Simulation summary

Calculations on Ar interstitial migration in rhombohedral lanthanum aluminium oxide (path: the lowest for long-range travel, charge 0) with HSE06 (remark: rough, as the host's stress is far from linear; a rival form or path lies close; not checked against measurements) yield a migration volume ΔV_m = ∂E_m/∂P of 3.6 Å^3, a ∂E_m/∂ε_biax in the (001) plane, tensile strain positive of -136 meV/%, a lower limit over orientations of the slope of hopping barrier versus tensile strain, uniaxial loading along [100] of -211 meV/% and a max. dE_m/dε over orientations (uniaxial stress ∥ [100], tensile ε > 0) of 124 meV/%.